Calculations on a (110)-oriented TiWMoAl surface [F-43m, #216] (film 4.4 angstroms in thickness) with rev-vdW-DF2 (remark: doubtful: it includes the strain energy of another functional's geometry) yield a surface energy of 2.3 J/m².